DFT results

Q: What does HSE06 hybrid DFT give for Hf4AuC2P (P-6m2) (remark: doubtful: it includes the strain energy of another functional's geometry)?
A: The ΔE_f is -1.0 eV/atom.

Task: estimate the r2SCAN meta-GGA result for a Se-for-Te substitution (SeTe) (site 3 of 6) in Hg2 Mg1 Te3 (P3m1, No. 156) (1/18 substitution).
Answer: substitution energy -0.2 eV

Q: What does TM give for tetragonal Cu3AsS4?
A: The DOS near E_F (about ±0.4 eV) is 0.204 states/eV per atom.

Q: What does HSE06 hybrid DFT give for Ag1 Bi1 F2 S1 (100) (Cmcm, No. 63) (7.6 Å slab)?
A: The average nearest-neighbor distance is 2.267 Å, the distance between the top and bottom atomic planes of the slab is 6.762 Å and the closest atom–atom distance is 2.167 Å.

Q: What does HSE06 hybrid DFT give for Al1 C2 V3 (P63/mmc, No. 194)?
A: The DOS near E_F (about ±0.4 eV) is 0.357 states/eV per atom.

Task: estimate the mBEEF result for a Hf-for-Zr substitution (HfZr) in Ni2 Si2 Zr1 (P4/nmm, No. 129) (1/8 substitution) (remark: doubtful: it includes the strain energy of another functional's geometry).
Answer: substitution energy 0.4 eV

Q: What does HSE06 hybrid DFT give for Na1 O7 P2 Sc1 (C2, No. 5) (remark: doubtful)?
A: The m_e* is 2.66 m0.

Task: estimate the DFT (PBEsol) result for an Ag-for-Mg substitution (Ag_Mg) in spinel Mg2VO4 (1/8 substitution).
Answer: lattice constant a 8.405 Å, mean distance between the dopant and its 6 nearest neighbours 2.292 Å and per-atom volume change ΔV/V_0 2.760 %